First-principles data

[r²SCAN+rVV10//rev-vdW-DF2] atomic O adsorbed on Ru(10-15) precovered with 1.2 dmbd per nm², 1.69 nm² cell, dmbd: 2,3-dimethylbutadiene (remark: the same calculation in rev-vdW-DF2 missed its lab check on clean surfaces): formation energy (against H2O(g) and H2(g)) = -0.92 eV
[rev-vdW-DF2] SiHF2* → SiF2* + H* on the Si-terminated Mo5Si3(110) surface: Si-H distance in the transition state (breaking bond) = 2.82 Å, magnitude of the transition state's imaginary frequency (rigid slab) = 626 cm-1, net Bader charge on the adsorbate in the transition state = -0.73 e, zero-point correction to the forward barrier = -0.07 eV
[DD-RSH-CAM] ordered AlSb0.5As0.5 (P-4m2, tetragonal), Au substituting for Al, chemically ordered alloy (remark: a charge may not be stable; a further charge may be stable): lowest stable charge = -2 e
[r²SCAN+rVV10] α-cristobalite SiO2(101) with OSi(CH3)3 and OH surface densities of 2.4 and 2.4 nm⁻², respectively, band of the symmetric Si-C stretch of CH3 bonded to Si (mixed with the symmetric Si-O stretch of O bonded to two Si; 4 modes per cell), 1.6 nm² surface cell (remark: one of several forms of this termination; less sure, as it couples to atoms that were held): share of the named motion in the band = 71 %
[r²SCAN-D4/SMD//B3LYP-D4] aqueous reaction SiF3(N(CH3)(SiH3)) + H3PO4 → SiH3(NHCH3) + SiF3(OP(O)(OH)2), 1 M undissociated species in pure water, implicit solvent only (remark: checked against only a few measurements): Gibbs energy of reaction at 25 °C = -14.1 kJ/mol
[DFT-r2SCAN] amorphous In-Ga oxide (In:Ga = 1:5), O atom (bonded to 3 Ga; 3.27 Å from the defect) at interstitial H (charge +1; as a hydroxyl; nearest metals Ga at 2.3 Å, Ga at 2.5 Å, Ga at 2.5 Å, Ga at 2.7 Å and Ga at 3.2 Å) (remark: such values missed their lab check; a learned potential made the glass): quadrupole coupling C_Q of ¹⁷O = 3.17 MHz, field-gradient asymmetry η = 0.63
[r²SCAN with semicore states] non-crystalline In-Ga oxide of metal composition In:Ga = 1:2, O atom (bonded to 1 In and 2 Ga at 1.87 to 2.22 Å), no defects, quench #3 (remark: such values missed their lab check; a learned potential made the glass): quadrupole coupling C_Q of ¹⁷O = 4.09 MHz
[DFT-PBEsol] Sb substituting for Si at the coincidence interface of B20 CoSi(001) with N-terminated TiN(111), one impurity atom per 1.15 nm², near-coincidence match of 6:15 surface cells, in-plane rotation 0°, misfit accommodated by straining TiN 1.5% and -2.4% (remark: the same calculation in r2SCAN missed its lab check; an idealized interface, with no sites tried inside the TiN; the interface was relaxed in a higher electronic state): Rice-Wang change in the work of separation per solute atom (negative if embrittling) (solute on the TiN fracture surface) = -0.30 eV
[r²SCAN+rVV10] an α-In2Se3-type monolayer of Ga2Se2Te (Se-Ga-Te-Ga-Se from the bottom), lowest form kept from a search in a 2×2 cell, on the polar form's lattice, space group P1 (remark: not checked against measurements; rough, as the gap is nearly or fully closed; the gap closes away from the polar form, so it's sensitive to the k-mesh; the polar form is unstable; only roughly relaxed, and may have returned to the polar or another known form): energy relative to the polar form = -152.00 meV per 5-atom cell
[DFT-HSE06] V_N near the Si3N4/Al0.25Ga0.75N interface on the polar faces of Al0.25Ga0.75N, 5.0 Å into a-Si3N4 from interface 1, where Si3N4 meets the metal-polar (0001) face of Al0.25Ga0.75N, site with 3 bonds to Si (remark: one site in one model; includes a wider rearrangement of the stack; the carrier is trapped on other atoms nearby; its rebonding leaves an atom further out short of a bond; this method missed its lab check): effective correlation energy U (charge +2) = -0.60 eV
[ωB97X-D3(BJ)] gas-phase ligand-exchange TS for Al(CH3)2Cl + TiCl4 → Al(CH3)Cl2 + Ti(CH3)Cl3, on the singlet surface: Ti-C distance (forming bond) = 2.07 Å, Ti-C Mayer bond order (forming bond) = 1.07
[RPBE//rev-vdW-DF2] reaction Co(acac)3* → Co(CH3C(O)CHC(CH2)O)(acac)2* + H* on Si-terminated CoSi2(111) precovered with 4.0 I per nm², 1.49 nm² cell, acac: acetylacetonate (remark: the reactant is unbound in this method, so this means little): activation barrier from the adsorbed reactant = 1.99 eV
[r²SCAN+rVV10//rev-vdW-DF2] Al(CH3)3 adsorbed on Al-terminated θ-CuAl2(001) precovered with 3.8 (Cp) per nm², supercell area of 1.83 nm² (remark: the same calculation in rev-vdW-DF2 missed its lab check on clean surfaces; the surface itself rearranges; the search may have missed a lower arrangement of the layer): adsorption energy (negative if bound) = -0.93 eV
[r²SCAN+rVV10] a bilayer of GaSe-type GaInSe2 (Se-In-Ga-Se from the bottom) on SnSe2 with its upper layer shifted 5/6 of the cell's long diagonal from AbC CbbC stacking, sites lettered from the bottom, anions in capitals, strained to a common lattice, AbC AccA is at 1/3 (remark: not checked against measurements): energy relative to AbC AccA stacking = 51.15 meV per unit cell, interlayer spacing between the facing atomic planes = 3.580 Å, electrostatic potential step (vacuum above minus below) = 284.0 mV
[r²SCAN ΔSCF on r²SCAN+rVV10 geometries] clean MgO(100), surface Mg atom (bonded to 5 O; 2.2 Å below the adsorbate-free surface's top heavy atom) beside the adsorbed product of the step Si2Cl6 → SiCl3* + SiCl3* (SiCl3 = trichlorosilyl), surface concentration Γ = 0.71 nm⁻² (remark: its lab check passed, but had no case like this; its calibration, in a metal, may not carry over; the product may have lower forms): core-level Mg 2p3/2 binding energy (from the vacuum level of the adsorbate-free surface, calibrated to one measured line) = 53.64 eV
[rev-vdW-DF2 + harmonic transition-state theory] penetration of atomic fluorine into the aluminum-terminated (100) surface of NiAl, most weakly bound atom of a 4.5 atoms/nm² F adlayer (3 per cell), the rest remaining adsorbed, from its most stable subsurface site within 2.15 Å of the surface to its most stable site at a depth of 2.15–4.3 Å (remark: not checked against measurements; metastable, as a structure with another adatom moved lies lower): log10 of the rate constant in s⁻¹ (200 °C) = 1.1, log10 of the rate constant in s⁻¹ (300 °C) = 3.1, log10 of the rate constant in s⁻¹ (400 °C) = 4.5
[LAK ΔSCF on r²SCAN geometries] Mo(110)/m-HfO2(010)/Mo(110) stack with 5.6 extra O atoms per nm², O atom (bonded to 3 Hf at 2.07 to 2.13 Å; 2.3 Å from the defect's centre; 3.7 Å into the monoclinic HfO2(010) from the electrode's outer plane) at an O vacancy (1.7 Å into the monoclinic HfO2(010) from the electrode's outer plane) in a stack (remark: atoms' shifts narrowly missed their lab check; one small model of the interface): core-level O 1s binding-energy shift (relative to the same atom without the defect) = 0.15 eV
[DFT-HSE06] alpha-aluminium oxide, Cr substituting for Al, charge -2, spin 5/2, about C3 symmetry, nucleus: Cr with 3 O at 2.01 Å, part of the defect and with the most spin (remark: not checked against measurements): quadrupole coupling eQVzz/h of ⁵³Cr = -33.7 MHz, field-gradient asymmetry η = 0.00
[r²SCAN+rVV10] β-Si3N4(0001) with surface densities of 6.0 nm⁻² for NH2 and 6.0 nm⁻² for NH, band of the bend of NH bonded to two Si (the higher in wavenumber of 2 such; 2 modes per cell) at the reacting site after the step N-H* + N-Hf(NH2)3* → (N)2Hf(NH2)2* + NH3 (earlier: HfCl4 binds at N-H and loses Cl as HCl, then NH3 replaces the grafted group's Cl with NH2, releasing HCl (three times)), 1.5 nm² surface cell (remark: such values missed their lab check in r2SCAN+rVV10; the product may have lower forms): harmonic wavenumber (intensity-weighted mean) = 1181 cm-1, harmonic wavenumber with D in place of H = 999 cm-1
[DFT-r2SCAN] luzonite Ga0.75Al0.25As, Hf substituting for Al, chemically ordered alloy: Bader charge of the Hf atom (defect charge +1) = 1.85 e, Bader charge of the Hf atom (defect charge 0) = 1.66 e
[rev-vdW-DF2] bare Rh(111), band of the C-C stretch of CH bonded to two C and Rh (mixed with the bend of CH bonded to two C and Rh; the higher in wavenumber of 2 such; 2 modes per cell) at the reacting site before the step C5H5* + H* → CpH (earlier: CpH dissociates at a bond to H), 1.0 nm² cell (remark: such values missed their lab check in r2SCAN+rVV10): harmonic wavenumber (intensity-weighted mean) = 1271 cm-1
[HSE06 (relaxed in HSE06)] O-site vacancy in amorphous quaternary In–Ga–Mg–O, In:Ga:Mg = 1:1:1, EF at the CBM, referenced to ½O2 (remark: a learned potential made the glass; not checked against measurements; at some sites another trap is over 1 eV lower): standard deviation over sites of the formation energy (charge 0) = 0.46 eV
[DFT-r2SCAN] O vacancy with added S near the amorphous SiO2/amorphous InGaZnO4 interface, depth in a-InGaZnO4 = 6.4 Å, relative to interface 1 (remark: one site in one model; a nearby site is lower; a lower state of another sort isn't counted; a lower structure may be missing; the passivant doesn't stay bonded at the defect; includes a wider rearrangement of the stack; an unsure charge correction; not checked against measurements): passivation reaction energy (negative if exothermic) exchanging atoms with orthorhombic S8 (Fermi level at mid-gap of amorphous InGaZnO4) = -1.08 eV, passivation reaction energy (negative if exothermic) from H2S, releasing H2 (Fermi level at mid-gap of amorphous InGaZnO4) = -0.80 eV
[harmonic transition-state theory on optB88-vdW//rev-vdW-DF2] dissociation of adsorbed Si3H8 into adsorbed SiH3SiH2 and SiH3 on the Si-terminated (112) surface of tetragonal MoSi2 carrying 8.1 Cl atoms per nm², supercell area of 1.24 nm² (remark: the same calculation in rev-vdW-DF2 missed its lab check on clean surfaces' barriers; the surface itself rearranges; the layer has a lower arrangement that the search missed; the layer rearranges into a higher form than its reference, and a lower one may exist; may include a further rebuilding of the surface; DFT didn't follow the whole path): log10 of the forward rate constant in s⁻¹ (200 °C) = -21.3, log10 of the forward rate constant in s⁻¹ (300 °C) = -15.6, log10 of the forward rate constant in s⁻¹ (400 °C) = -11.5
[r²SCAN+rVV10] NiCp2 adsorbed on bare monoclinic ZrO2(-111), molecular adsorption, coverage 0.75 nm⁻²: deformation energy of the surface = 0.16 eV, deformation energy of the adsorbate = 0.03 eV, interaction energy of the deformed adsorbate and surface = -1.21 eV, nonlocal dispersion term of the adsorption energy = -0.51 eV
[transition-state theory with Eckart tunneling on r²SCAN-D4//ωB97X-D3(BJ)] gas-phase ligand exchange NiCl2 + Si(CH3)3(N(CH3)2) → Ni(N(CH3)2)Cl + SiCl(CH3)3 (remark: not checked against measurements; the pair may be trapped as a complex): log10 of the rate constant in cm³ molecule⁻¹ s⁻¹ (100 °C, high-pressure limit) = -17.9, log10 of the rate constant in cm³ molecule⁻¹ s⁻¹ (200 °C, high-pressure limit) = -17.3, log10 of the rate constant in cm³ molecule⁻¹ s⁻¹ (300 °C, high-pressure limit) = -16.9, log10 of the rate constant in cm³ molecule⁻¹ s⁻¹ (400 °C, high-pressure limit) = -16.6
[PBEsol ΔSCF on r²SCAN+rVV10 geometries] bare 4H-SiC(11-20), C atom (in C2H5Zn; bonded to 2 H, C and Zn, and to Si of the surface) of reacted ZnEt2 (split into C2H5Zn (on C and Si) and C2H5 (on Si)), surface concentration Γ = 0.93 nm⁻² (remark: not checked against measurements; other products may be lower): core-level C 1s binding-energy shift (relative to C bonded to 2 H, C and Zn in gaseous ZnEt2) = 0.43 eV
[DD-r²SCAN] gallium(III) nitride, defect pair of Mn substituting for Ga and Li in an interstitial position, most stable geometry for each charge state (remark: not checked against measurements): lowest principal value of the elastic dipole (positive if it expands the crystal) (charge +1, Fermi level at the valence band top) = 4.8 eV, middle principal value of the elastic dipole (positive if it expands the crystal) (charge +1, Fermi level at the valence band top) = 7.3 eV, highest principal value of the elastic dipole (positive if it expands the crystal) (charge +1, Fermi level at the valence band top) = 12.2 eV
[HISS] elemental silicon, defect pair of substitutional Au and O in an interstitial position, total magnetic moment 0 μB for q = +1 and 1 μB for q = 0 (remark: from an extrapolated curve; such barriers missed their lab check, and real ones can be far lower): classical capture barrier from the configuration-coordinate curves (electron capture at charge +1) = 1.87 eV, classical capture barrier from the configuration-coordinate curves (hole capture at charge 0) = 0.16 eV
[HSE06 ΔSCF on r²SCAN geometries] ordered Hf0.5Zr0.5O2 (Pc, monoclinic), defect pair of Ga substituting for Hf and La substituting for Zr, polar orthorhombic phase, Hf and Zr in alternate (001) planes, charge -2, atom: Ga with 6 O at 1.88 to 2.44 Å, part of the defect (remark: such values missed their lab check, which had only other elements): core-level Ga 2p binding-energy shift (relative to Ga on Hf's site at charge -1) = -0.24 eV
[rev-vdW-DF2//r²SCAN+rVV10] amorphous InGaZnO4 with OH (rearranged, 5.2 HCl adsorbed per nm²), removal of one surface atom as H2O(g), 1.16 nm² supercell (remark: not checked against measurements; a rebuilt layer, which a real surface needn't reach; an upper bound; one patch of a glass that a learned potential made): removal energy (at the easiest site found, with any ligands taken from the surface) = 0.80 eV
[DFT-HSE06] O vacancy with added H near the interface of amorphous Al2O3 on β-Ga2O3(-201), β-Ga2O3, d = 6.0 Å from interface 1 (remark: one site in one model): net spin moment (charge state +1) = 0.00 μB, length of the H atom's shortest bond, to Ga (charge state +1) = 1.654 Å, intrinsic atomic orbital (IAO) charge of the H atom (charge state +1) = -0.20 e